First-principles data

ordered Mg0.25Zn0.75Se (space group P-43m, no. 215), palladium at an interstitial site, ordered compound, μ_i set to the pure elements | r2SCAN with HSE06 band edges (remark: a lower state may be missing; not checked against measurements) | midgap formation energy: 1.38 eV | stable charge state q at midgap E_F: 0.00 e
ordered AlSb0.5As0.5 (space group P-4m2, no. 115), strontium atom occupying an aluminum lattice site, ordered compound, μ_i set to the pure elements | HSE06 (remark: not checked against measurements) | midgap formation energy: 0.86 eV | stable charge state q at midgap E_F: -1 e | defect formation energy ΔH_D,q (q = +1, E_F = E_V): 0.94 eV | defect formation energy ΔH_D,q (q = 0, E_F = E_V): 1.13 eV | defect formation energy ΔH_D,q (q = -1, E_F = E_V): 1.53 eV
Ta3N5 (space group Cmcm), Ir on Ta's site, on the 8f site with 6 N neighbours at a mean 2.09 Å, with the pure elements as reservoirs | r2SCAN with HSE06 band edges (remark: not checked against measurements) | midgap formation energy: 7.02 eV | stable charge state q at midgap E_F: -1 e
ordered Mg0.5Zn0.5Se (space group P-4m2, no. 115), tellurium atom occupying a selenium lattice site, ordered compound, μ_i set to the pure elements | HSE06 (remark: not checked against measurements) | midgap formation energy: 0.88 eV | stable charge state q at midgap E_F: 0.00 e | defect formation energy ΔH_D,q (q = +2, E_F = E_V): 0.80 eV | defect formation energy ΔH_D,q (q = 0, E_F = E_V): 0.88 eV
ordered Ga0.75Al0.25P (space group P-43m, no. 215), manganese atom occupying an aluminum lattice site, ordered compound, μ_i set to the pure elements | HSE06 (remark: a hybrid suits this metal reservoir poorly; not checked against measurements) | midgap formation energy: 0.49 eV | stable charge state q at midgap E_F: -1 e | defect formation energy ΔH_D,q (q = +1, E_F = E_V): 1.14 eV | defect formation energy ΔH_D,q (q = 0, E_F = E_V): 1.20 eV | defect formation energy ΔH_D,q (q = -1, E_F = E_V): 1.63 eV
ferroelectric NbLiO3 (space group R3c, no. 161), gold atom occupying a niobium lattice site, using elemental reference phases for the atomic chemical potentials | r2SCAN with HSE06 band edges (remark: not checked against measurements) | midgap formation energy: 11.59 eV | stable charge state q at midgap E_F: 0.00 e
ScAl7N8 (space group Cm), interstitial Pt, an ordered alloy, with the pure elements as reservoirs | r2SCAN with HSE06 band edges (remark: a lower state may be missing; not converged with the cell's size; not checked against measurements) | midgap formation energy: 5.31 eV | stable charge state q at midgap E_F: 0.00 e
ZnTe (space group F-43m), Gd on Zn's site, with the pure elements as reservoirs | HSE06 (remark: the guest's 4f shell is frozen; not checked against measurements) | midgap formation energy: -0.45 eV | stable charge state q at midgap E_F: 1 e | defect formation energy ΔH_D,q (q = +1, E_F = E_V): -1.61 eV | defect formation energy ΔH_D,q (q = 0, E_F = E_V): 0.30 eV | defect formation energy ΔH_D,q (q = -1, E_F = E_V): 2.53 eV
ordered Ga0.25Al0.75P (space group P-43m, no. 215), cobalt atom occupying a gallium lattice site, ordered compound, μ_i set to the pure elements | r2SCAN with HSE06 band edges (remark: not checked against measurements) | midgap formation energy: 1.60 eV | stable charge state q at midgap E_F: -1 e
trigonal Te (space group P3121, no. 152), palladium at an interstitial site, using elemental reference phases for the atomic chemical potentials | rev-vdW-DF2 with HSE06 band edges (remark: an unsure finite-size correction; a lower state may be missing; not checked against measurements) | midgap formation energy: 0.20 eV | stable charge state q at midgap E_F: 0.00 e
stibnite Sb2S3 (space group Pnma), As on S's site, on the 4c site with 3 Sb neighbours at a mean 2.72 Å, with the pure elements as reservoirs | r2SCAN+rVV10 with HSE06 band edges (remark: not checked against measurements) | midgap formation energy: 1.19 eV | stable charge state q at midgap E_F: -1 e
InAl3P4 (space group P-43m), C on In's site, an ordered alloy, with the pure elements as reservoirs | HSE06 (remark: not checked against measurements) | midgap formation energy: 4.37 eV | stable charge state q at midgap E_F: 1 e | defect formation energy ΔH_D,q (q = +1, E_F = E_V): 3.17 eV | defect formation energy ΔH_D,q (q = 0, E_F = E_V): 4.88 eV | defect formation energy ΔH_D,q (q = -1, E_F = E_V): 6.61 eV